crystal & symmetry & method & remark & D(E) averaged from about 0.2 eV below to about 0.2 eV above E_F [states/eV per atom] \\
\hline
Sn₃Au & Pm3̄m & GGA-PBE & doubtful & 0.421 \\